At the r2SCAN level, La$_{4}$Rh$_{6}$O$_{19}$ (#197) shows a La 5d contribution to N(E$_{F}$) in states per eV per La atom of 0.055, a La 4f contribution to N(E$_{F}$) in states per eV per La atom of 0.020, a Rh 4d contribution to N(E$_{F}$) in states per eV per Rh atom of 0.77 and an O 2p contribution to N(E$_{F}$) in states per eV per O atom of 0.16.

At the r2SCAN level, Ba$_{3}$Pb$_{2}$(BO$_{3}$)$_{3}$Cl (#20) shows an electron effective mass m* of 2.30 mₑ.

At the r2SCAN level, La$_{3}$Ag$_{4}$In$_{2}$ (#12) shows a principal EFG component V$_{zz}$ at the In site of 12.0 ×10²¹ V/m², a (V$_{xx}$ − V$_{yy}$)/V$_{zz}$ at the In site of 0.26, an absolute value of the nuclear quadrupole coupling constant of indium of 224 MHz and a highest-frequency In NQR line of 37.2 MHz.

According to r2SCAN, Y$_{6}$GeSe$_{3}$S$_{2}$ (#12) has a Re(ε) at 633 nm of 0.40 and an optical dielectric constant (imaginary part, 633 nm) of 2.8.